According to r²SCAN, the Al(C)-H(i) complex in C (#227) (charge 0, Cs symmetry, atom: the defect's H, with 1 C and 1 Al as neighbours) has a C–H–Al bond angle of 103 deg.